Within r2SCAN+D3(BJ), a neutral Se vacancy (site 8 of 8) in In5Ga3Se8 in Pm (32-atom cell, from the pure elements) is found to have a formation energy E<sub>f</sub> of 2.5 eV.

A neutral Cs monovacancy in CsRbMg<sub>2</sub>Sb<sub>2</sub> in P4mm (24-atom cell, from the pure elements) was studied in SevenNet-0+D3(BJ) (machine-learned potential), where its formation energy E<sub>f</sub> equals 1.4 eV.

A neutral N monovacancy in Ti<sub>2</sub>PdN in P6<sub>3</sub>/mmc (32-atom cell, from the pure elements) was studied in PBEsol, where its formation energy E<sub>f</sub> equals 4.3 eV.

A neutral Mo monovacancy (site 3 of 3) in WMo<sub>3</sub>S<sub>2</sub>Se<sub>6</sub> in Pm (24-atom cell, from the pure elements) was studied in optB88-vdW (remark: doubtful: it includes the strain energy of another functional's geometry), where its formation energy E<sub>f</sub> equals 5.1 eV.

Within r2SCAN+SOC, a neutral Pb antisite on the Sn site (site 1 of 3) in Pb<sub>4</sub>Sn<sub>3</sub>S<sub>5</sub>Se<sub>2</sub> in Cm (42-atom cell, from the pure elements) (remark: doubtful: it includes the strain energy of another functional's geometry) is found to have a formation energy E<sub>f</sub> of -0.4 eV.

Within HSE06, a neutral B monovacancy (site 3 of 4) in GaB<sub>4</sub>P<sub>5</sub> in R3m (40-atom cell, from the pure elements) (remark: doubtful: it includes the strain energy of another functional's geometry) is found to have a formation energy E<sub>f</sub> of 4.1 eV.

Within vdW-DF2, a neutral S monovacancy (site 3 of 3) in Y<sub>8</sub>S<sub>7</sub> in I4/mmm (30-atom cell, S-rich) is found to have a formation energy E<sub>f</sub> of 4.3 eV.

A neutral Te-on-Zn antisite in ZnTe in P-3m1 (36-atom cell, Zn-rich) was studied in LDA (remark: doubtful: it includes the strain energy of another functional's geometry), where its formation energy E<sub>f</sub> equals 2.9 eV.